First-principles data

Calculations on Br-substituted H/4H-SiC(0001) (one H atop each outermost Si, 9.2 H per nm² replaced) (0.98 nm² slab cell) with r2SCAN+rVV10 (remark: a rebuilt layer, which a real surface needn't reach; on the hexagonally stacked one of this polytype's two terraces; this method missed its lab check on level shifts) yield a shift of the vacuum level from the unmodified surface (against the potential deep in the slab) of 0.31 eV.